Computed values

Sn₄GeS₅ [I4, No. 79] was studied in DD-RSH-CAM, where its theoretical band gap equals 0.58 eV.

Experimentally, ZnS (phase not stated) has a band gap of 3.67 eV (direct). ZnS [P63mc] was studied in r²SCAN+D3(BJ)-ATM, where its theoretical band gap equals 2.76 eV.